Computed values

Within r2SCAN, Fe substituting for Ni (5-fold site) in Sr2MnNi3Ge4 in C222 (1 in 9) is found to have a substitution energy E_sub of 1.06 eV.
Within HSE06, Au_Rh in Nb6MnRh in No. 200 (1-in-4 replacement) is found to have a substitution energy E_sub of 0.94 eV.